DFT results

β-gallium sesquioxide, C–C defect pair (C_{O}–C_{O}), charge +1, spin 1/2, on the O site with 3 Ga at a mean 1.91 Å and the O site with 3 Ga at a mean 1.91 Å, about Ci symmetry, nucleus: Ga with 5 O at 1.94 to 2.11 Å and 1 C at 2.13 Å, 2.13 Å from the atom with the most spin, mean of 2 alike / PBEsol on HSE06 geometries (remark: the isotropic part lacks core polarization) / isotropic hf interaction constant a of ⁶⁹Ga 618 MHz / ⁶⁹Ga anisotropic hyperfine parameter b (A∥ = a + 2b) 23.1 MHz
wurtzite gallium mononitride (P6₃mc), Fe–Ge defect pair (Fe_{Ga}–Ge_{Ga}), charge +1, spin 5/2, about Cs symmetry, nucleus: Ga with 4 N at 1.94 to 1.95 Å, 3.18 Å from the atom with the most spin, mean of 2 alike / PBEsol on HSE06 geometries (remark: the isotropic part lacks core polarization) / isotropic hf interaction constant a of ⁶⁹Ga 8.66 MHz / ⁶⁹Ga anisotropic hyperfine parameter b (A∥ = a + 2b) 1.28 MHz